r2SCAN+U run on CaMnP2O7 (calcium manganese pyrophosphate) (P-1) finished: maximum on-site magnetic moment = 4.30 Bohr magnetons, saturation magnetisation μ_0M_s = 0.00 T, energy by which FM order is favored over the best competing order = -2 meV per magnetic atom
r²SCAN run on Ti5Nb (P-62m) finished: cell volume per atom = 17.5 Å³/atom
r2SCAN+rVV10 run on Li2ReBr6 (P-31m) finished: computed bandgap energy = 1.75 eV
PET-OMat, Reuss's bound at 300 K (on a structure that the potential relaxed and DFT didn't) run on CsUSbO6 (Imma) finished: MLFF Reuss bound on the bulk modulus at room temperature = 83 GPa
r²SCAN run on Mg5CdBi4 (R3m) finished: E_hull (compound itself excluded from the hull) = 24 meV atom⁻¹, electronic DOS g(EF) = 0.09 per eV per atom
PBE run on tetragonal BaFe2As2 (I4/mmm) finished: maximum on-site magnetic moment = 1.89 Bohr magnetons, saturation magnetisation μ_0M_s = 0.00 T, magnitude of the spin polarisation of the Fermi-level density of states = 0.0 %, energy by which FM order is favored over the best competing order = -66 meV per magnetic atom; vs experiment: ordered moment = 0.87 μB (for Fe)
r2SCAN+U run on V3O7 (trivanadium heptoxide) (P-1) (remark: the magnetic order is undecided) finished: maximum on-site magnetic moment = 0.72 Bohr magnetons, saturation magnetisation μ_0M_s = 0.10 T, energy by which FM order is favored over the best competing order = 0.0 meV per magnetic atom
r²SCAN run on ZrIn3 (I4/mmm) finished: net spin moment = 0.00 Bohr magnetons per atom
r²SCAN run on KPdF3 (Pm-3m) finished: computed minimum vertical gap between the valence and conduction bands = 2.18 eV
r2SCAN+rVV10 run on GaAlTe2 (Cm) finished: formation energy per atom = -0.43 eV/atom
PBE run on U2Pt2AuSi (Cmcm) finished: cell volume per atom = 18.6 Å³/atom
PBE run on SrPtAl2Si (I4mm) finished: cell volume per atom = 19.9 Å³/atom
r2SCAN+U run on T′-La438 finished: net spin moment = 0.00 Bohr magnetons per atom
r²SCAN run on ScAgSn2 (P4/mmm) finished: net spin moment = 0.00 Bohr magnetons per atom
HSE06 run on PtAuSe3 (C2/m) finished: computed minimum vertical gap between the valence and conduction bands = 1.45 eV
rev-vdW-DF2 run on P2H3I3 (Cm) finished: computed bandgap energy = 1.50 eV